Computed values

- orthorhombic ZnNiLi2Sb2 [Pna21]: r²SCAN density 5.76 g/cm³, energy above competing phases 95 meV/atom, cohesive energy 2.77 eV/atom, states at Fermi level 0.45 per eV per atom
- rhombohedral germanium arsenide [R3m]: r²SCAN density 5.28 g/cm³, energy above competing phases 99 meV/atom, cohesive energy 3.34 eV/atom, states at Fermi level 0.20 per eV per atom; vs observed: GeAs (tetragonal high-pressure phase (distorted NaCl), quenched, I4mm): density = 6.1 g/cm³ (X-ray density)
- NbAsO4 [P21/c]: r²SCAN density 4.70 g/cm³, energy above competing phases 30 meV/atom, cohesive energy 5.63 eV/atom
- monoclinic Sr3C14O3 [P21]: r2SCAN+rVV10 density 3.47 g/cm³, energy above competing phases 87 meV/atom, cohesive energy 6.94 eV/atom, states at Fermi level 0.14 per eV per atom
- tetragonal Hf2Sc2Ba4O11 [P4/mmm]: r²SCAN density 6.78 g/cm³, energy above competing phases 23 meV/atom, cohesive energy 6.70 eV/atom
- trigonal CoNiTe2 [P-3m1]: r²SCAN density 8.31 g/cm³, energy above competing phases 114 meV/atom, cohesive energy 3.54 eV/atom, states at Fermi level 0.73 per eV per atom
- tetragonal CuCr2B2 [I-4m2]: r²SCAN density 6.89 g/cm³, energy above competing phases 73 meV/atom, cohesive energy 4.92 eV/atom, states at Fermi level 0.29 per eV per atom
- rhombohedral ordered Hf2IrPdSnSb0.5As0.5 [R3m]: r²SCAN density 11.79 g/cm³, energy above competing phases 31 meV/atom, cohesive energy 5.87 eV/atom
- monoclinic Ir3Si5 [P21/c]: r²SCAN density 10.07 g/cm³, energy above competing phases -48 meV/atom, cohesive energy 6.25 eV/atom; vs observed: density = 10.17 g/cm³ (monoclinic)
- rhombohedral Os4WHfSc2 [R-3m]: r²SCAN density 15.61 g/cm³, energy above competing phases -4 meV/atom, cohesive energy 7.35 eV/atom, states at Fermi level 0.12 per eV per atom
- tetragonal Ru4GdCsSi2As2 [P4/mmm]: r²SCAN density 7.20 g/cm³, energy above competing phases 10 meV/atom, cohesive energy 5.24 eV/atom, states at Fermi level 0.25 per eV per atom
- hexagonal ScAuO2 [P63/mmc]: r²SCAN density 8.24 g/cm³, energy above competing phases 15 meV/atom, cohesive energy 5.69 eV/atom
- triclinic Ca16Si3Sb2Te7 [P1]: r2SCAN+rVV10 density 3.79 g/cm³, energy above competing phases 47 meV/atom, cohesive energy 3.93 eV/atom
- monoclinic Cr7Al8Se20 [C2/m]: r2SCAN+rVV10 density 4.53 g/cm³, energy above competing phases 45 meV/atom, cohesive energy 4.01 eV/atom, states at Fermi level 0.25 per eV per atom
- trigonal Bi2PtRh [P-3m1]: OFR2 density 13.73 g/cm³, states at Fermi level 0.52 per eV per atom
- sulvanite-type copper tantalum selenide: r2SCAN+rVV10 density 6.45 g/cm³, cohesive energy 4.51 eV/atom
- hexagonal CuCaP [P63/mmc]: r²SCAN density 4.08 g/cm³, energy above competing phases -133 meV/atom, cohesive energy 4.13 eV/atom
- tetragonal WTaCsN4 [I-4]: r2SCAN+rVV10 density 5.66 g/cm³, energy above competing phases 47 meV/atom, cohesive energy 6.10 eV/atom
- rhombohedral PbCa7Te8F48 [R3m]: r2SCAN0 density 3.30 g/cm³
- CuS2 [Pbcn]: r²SCAN density 4.25 g/cm³, cohesive energy 3.36 eV/atom, states at Fermi level 0.621 per eV per atom; vs observed: CuS2 (pyrite type, Pa-3): density = 4.24 g/cm³
- cubic Nb4Ba3O12 [Im-3m]: r²SCAN density 6.09 g/cm³, energy above competing phases 11 meV/atom, cohesive energy 6.58 eV/atom, states at Fermi level 0.20 per eV per atom
- KBaVO4 [Pnma]: r²SCAN density 4.07 g/cm³, energy above competing phases -27 meV/atom, cohesive energy 5.58 eV/atom
- hexagonal MoVC2 [P63/mmc]: r²SCAN density 7.39 g/cm³, energy above competing phases 93 meV/atom, cohesive energy 6.67 eV/atom, states at Fermi level 0.42 per eV per atom
- tetragonal Al5Ni4O [P-4m2]: r²SCAN density 5.37 g/cm³, energy above competing phases 122 meV/atom, cohesive energy 4.93 eV/atom, states at Fermi level 0.34 per eV per atom